Computed values

Formula & Symmetry & System & Method & Remark & Result \\
\hline
Mg3SnSe4 & I-42m & (100) surface, 15.4 Å film & r²SCAN+D3(BJ) & - & surface energy 0.93 J/m^2 \\
NaSbS$_2$ (sodium metathioantimonite) & - & film, in (001) orientation,, roughly 11 Å in thickness, outermost Na sites occupied by Tl & r²SCAN & - & CBM depth below vacuum 3.81 eV \\
LiInI$_4$O$_{12}$ & - & Sn dopant on an I site (site 2 of 2) in a sheet, sublattice concentration 1/8 & HISS & doubtful & VBM depth below vacuum 8.36 eV \\
Pt$_2$NiZn & P4/mmm, No. 123 & Cu dopant on a Ni site, sublattice concentration 1/8 & MACE-MPA-0 (machine-learned potential) & - & ΔE$_{sub}$ -0.23 eV \\
Cd$_3$Hg$_2$Se$_2$Te$_3$ & Cm, No. 8 & neutral missing Cd atom (next to 1 Se and 3 Te), 30-atom simulation cell & TPSS & - & computed largest E$_g$ near the Fermi energy 0.259 eV; computed E$_{LUMO}$ − E$_{HOMO}$ 0.000 eV \\
Ca$_2$W$_2$N$_5$(110) surface & C2/m, No. 12 & 14.0 Å thick film & HSE06 & - & computed lowest direct band-gap energy E$_{dir}$ 0.673 eV \\
Ir$_5$Ge$_7$ & I4mm, No. 107 & neutral antisite Ir on the Ge sublattice (site 3 of 3), 36-atom simulation cell, Ge-rich chemical potentials & HSE06 & doubtful: it includes the strain energy of another functional's geometry & formation energy E$_f$ 2.45 eV \\
Ti3Pt2Zn & Pmma & Zr substituting for Ti (next to 4 Pt, 4 Ti and 4 Zn), 1 in 12 & PBEsol & - & unit-cell parameter a 13.54 Å; unit-cell parameter b 2.819 Å; c-axis length 4.760 Å; mean dopant-site bond length (CN = 12) 2.800 Å; volume change per atom 1.636 % \\